RhTeS2 (space group R-3m) / DFT (r2SCAN) / atomic volume: 21 Å³ per atom
Ge3As2Te6 (space group R-3m) / r2SCAN+rVV10 shifted to the HSE06 gap / calculated optical absorption onset relative to E_g: 0.15 eV / E_onset (direct absorption, α = 10/μm): 0.80 eV / absorption coefficient at 589 nm from direct transitions: 140 per μm / photovoltaic efficiency limit of a 0.5 μm film from direct optical transitions: 9.5 %
Sr2Pb2CuFeO6 (space group Pmc21) / r2SCAN+U / stiffness coefficient c44: 40.4 GPa / stiffness coefficient c55: 19.5 GPa / stiffness coefficient c66: 17.6 GPa
BeGaF5 (space group C2/c) / DFT (r2SCAN) / EFG V_zz (Be): 0.046 ×10²¹ V/m² / η_Q(Be): 0.25 / magnitude of the Be quadrupole coupling constant: 0.058 MHz / Be NQR frequency ν_NQR (highest line): 0.029 MHz / EFG V_zz (Ga): -1.03 ×10²¹ V/m² / η_Q(Ga): 0.69